Calculated properties

We ran r2SCAN with HSE06's shift on amorphous Ge–As–S (10 at.% Ge, 32 at.% As and 58 at.% S) (remark: a learned potential made the glass; this method failed a lab check: Tauc gap, between like materials) and found that its calculated optical band gap E_g from the Tauc plot is 2.13 eV. We ran r2SCAN meta-GGA on amorphous Fe–Co–B (51 at.% Fe, 39 at.% Co and 10 at.% B) (remark: a learned potential made the glass) and found that its mass density is 7.960 g/cc, its average coordination number is 12.5, its mean bond length is 2.503 angstrom and its per-atom formation energy is 0.0416 eV atom⁻¹. We ran r2SCAN+D3 on amorphous Ge–Te (33 at.% Ge and 67 at.% Te) (remark: a learned potential made the glass) and found that its ΔE_form is 0.0520 eV atom⁻¹. When amorphous Si-Al-Hf-O-N (cation ratio Si:Al:Hf = 40:31:29, N/(N+O) = 0.26) is calculated with r2SCAN+rVV10 (remark: a learned potential made the glass), the mass density is 4.909 g/cc, the Young's modulus is 127 GPa, the mean number of nearest neighbours around a cation is 4.68, the mean bond length is 1.879 angstrom and the per-atom formation energy is -2.69 eV atom⁻¹.